When LaYTa2O8 (P2) is calculated with MACE-MPA-0 (machine-learned potential), the bulk modulus B_0 is 128 GPa.

We ran DFT-PBEsol on ordered W0.5Mo0.5O2 (P-421m) and found that its volume is 11.0 A^3/atom.

When GaB2As2Sb (P3m1) is calculated with DFT (LDA), the lowest zone-center optical phonon frequency (negative if imaginary) is 66.51 cm^-1.

When CoSe (P63/mmc) (pressurized to 3 GPa) is calculated with DFT-PBEsol, the unit-cell edge length a is 3.529 Å, the lattice parameter c is 5.074 Å, the D_calc is 8.370 g cm⁻³, the mean NN distance is 2.400 Å and the shortest distance between cobalt and a neighbouring atom is 2.400 Å. Measurements on CoSe (NiAs type, P63/mmc) at ambient pressure find a = 3.629, c = 5.301 Å. Measurements on CoSe (P63/mmc) at ambient pressure find a density of 7.65 g/cm³ (288 to 298 K).

We ran DFT-PBE on ordered Sn0.2Si0.8C (I-4) and found that its volume is 11.5 A^3/atom.

When SiWO5 (I4mm) is calculated with MACE-MPA-0 (machine-learned potential), the lowest zone-center optical phonon frequency (negative if imaginary) is -191.9 cm^-1.

We ran GLLB-SC on Ba2BiSbO6 (Fm-3m) and found that its directionally averaged hole effective mass (harmonic mean) is 0.684 m0.

When Co4N (Pm-3m) (+1.12% shear strain between [001] and [110]) is calculated with DFT-PBE, the mean NN distance is 2.019 Å, the shortest N nearest-neighbour distance is 1.866 Å and the longest N bond length in the first coordination shell is 1.866 Å.

We ran DFT-PBE on Mg4Cd3O7 (R-3m) and found that its D_calc is 5.735 g cm⁻³, its mean NN distance is 2.227 Å, its unit-cell edge length a is 3.146 Å, its lattice parameter c is 55.37 Å and its average nearest-neighbor distance at the 6-coordinate Cd site is 2.344 Å.

We ran PET-OMat-S (machine-learned potential) on YSc3In3N7 (I4mm) and found that its ΔE_f is -0.95 eV per atom.

We ran DFT-r2SCAN on AgZn3 (P-6m2) and found that its volume is 15.0 A^3/atom.

We ran MACE-MPA-0 (machine-learned potential) on MgCdHg4O6 (P3m1) and found that its ΔE_f is -0.83 eV per atom.

When InCu2BiSb2 (R3m) is calculated with DFT-PBE (remark: doubtful), the DOS near E_F (about ±0.2 eV) is 0.406 states/eV per atom.

When ordered Ge0.125Si0.875C (P3m1) is calculated with MACE-MPA-0 (machine-learned potential), the volume is 10.8 A^3/atom.

When Cs2NaBiF6 (P4/mmm) is calculated with PET-MAD-S 1.6 (machine-learned potential), the C44 is 15.86 GPa.

We ran DFT-PBE on Mn3PtNi8 (P4/mmm) (+2.4% (001) biaxial strain) and found that its DOS near E_F (about ±0.4 eV) is 1.028 states/eV per atom, its spin polarization near the Fermi level is -4.42 %, its maximum spin magnetic moment on a single atom is 3.431 μB, its strain energy is 8.918 meV atom⁻¹ and its average in-plane normal stress (+ tensile, − compressive) is 4.889 GPa.

We ran DFT-PBE on ScNi6AsP3 (P-6m2) (-1.2% [0001] uniaxial strain) and found that its DOS near E_F (about ±0.4 eV) is 0.562 states/eV per atom, its strain energy is 1.119 meV atom⁻¹ and its uniaxial normal stress (compression negative) is -2.065 GPa.

We ran DFT-PBEsol on LiAg3O2 (Ibam) and found that its directionally averaged hole effective mass (harmonic mean) is 0.489 m0.

We ran DFT-PBE on Li2MgMn3O8 (R-3m) (-0.8% (0001) biaxial strain) and found that its lattice strain perpendicular to the (0001) planes is 0.445 %.

When ordered Sn1.5Ge0.5SiN4 (Pm) is calculated with DFT-PBE (remark: doubtful), the directionally averaged hole effective mass (harmonic mean) is 8.968 m0.

When CaFe2S4 (I41/amd) (pressurized to 6 GPa) is calculated with DFT-PBE, the volumetric strain is -11.60 %.

When Na4SnS4 (P-421c) (+1% [110] uniaxial strain) is calculated with DFT-r2SCAN, the directionally averaged hole effective mass (harmonic mean) is 1.122 m0.

When BaPd2 (Fd-3m) (on the lattice of CaPd2) is calculated with DFT-r2SCAN, the DOS near E_F (about ±0.2 eV) is 0.113 states/eV per atom.

When AgCdFeF6 (P321) is calculated with PBE+U, the volume is 15.1 A^3/atom.

We ran DFT-PBE on GeSn2N4 (Pm) (remark: doubtful) and found that its directionally averaged hole effective mass (harmonic mean) is 1.407 m0.

When FeGe2V2O8 (P21/c) is calculated with PBE+U, the volume is 12.1 A^3/atom.

We ran DFT-PBEsol on Co5Ge2Si3 (P4/mmm) (at 2 GPa) and found that its volume is 10.9 A^3/atom.

When GeTe (P63/mmc) is calculated with rev-vdW-DF2 (remark: doubtful), the DOS near E_F (about ±0.2 eV) is 0.113 states/eV per atom.

When Sr3HfZr2O9 (P4/mmm) (+2% uniaxial strain along [001]) is calculated with DFT-PBEsol, the calculated lowest direct band-gap energy E_dir is 3.604 eV.

We ran LAK on TiMoCo6 (P-6m2) and found that its DOS near E_F (about ±0.2 eV) is 0.771 states/eV per atom.

When CoPd3Ni2 (Amm2) (+3% (001) biaxial strain) is calculated with DFT-PBEsol, the DOS near E_F (about ±0.2 eV) is 1.524 states/eV per atom, the spin polarization near the Fermi level is -78.06 %, the maximum spin magnetic moment on a single atom is 2.017 μB, the strain energy is 20.71 meV atom⁻¹ and the average in-plane normal stress (+ tensile, − compressive) is 8.451 GPa.

When alpha-quartz-type CO2 (pressurized to 5 GPa) is calculated with DFT-PBE, the electron band mass is 1.12 m0.